Simulation summary

VCo2 (P42/mnm) by r²SCAN → energy of the cheapest swap of two unlike atoms 0.14 eV
Pt4KGe12 (Im-3) by r²SCAN → energy of the cheapest swap of two unlike atoms 1.23 eV
pseudobrookite ferric titanate, elements: metals by r²SCAN+U → energy of the cheapest swap of two unlike atoms 0.14 eV
ThTa4S8 (P63/mmc), elements: metals by r²SCAN → energy of the cheapest swap of two unlike atoms 4.38 eV
Heusler GaFeCo2, elements: metals by r²SCAN → energy of the cheapest swap of two unlike atoms 0.58 eV
Ru2ScSb (Fm-3m), elements: metals by r²SCAN+rVV10 → energy of the cheapest swap of two unlike atoms 2.23 eV
Cs2Hg2I4Br2·H2O (Pc) by r²SCAN+rVV10 → energy of the cheapest swap of two unlike atoms 1.12 eV
Ni5Co4Fe (Cmmm), elements: metals by r²SCAN → energy of the cheapest swap of two unlike atoms 0.04 eV
La3Cu3Sb4 (I-43d), elements: metals by r²SCAN+rVV10 (remark: another defect is cheaper) → energy of the cheapest swap of two unlike atoms 5.40 eV
Fe2Ba2GeO7 (P2_12_12_1) by r²SCAN+U → energy of the cheapest swap of two unlike atoms 0.06 eV
Co8Fe (I4/mmm) by r²SCAN → energy of the cheapest swap of two unlike atoms -0.05 eV
ordered AcAs0.5P0.5 (P6_3/mmc), elements: metals by r²SCAN+rVV10 (remark: another defect is cheaper) → energy of the cheapest swap of two unlike atoms 8.78 eV
VAg2RbSe3S (C2), elements: metals by r²SCAN → energy of the cheapest swap of two unlike atoms 1.13 eV
Co14La2B (P4_2/mnm), elements: metals by r²SCAN → energy of the cheapest swap of two unlike atoms 1.56 eV
TaNaSe2 (P6_3/mmc), elements: metals by r²SCAN+rVV10 → energy of the cheapest swap of two unlike atoms 5.58 eV
NbRbSe2 (P6_3/mmc), elements: metals by r²SCAN+rVV10 → energy of the cheapest swap of two unlike atoms 7.14 eV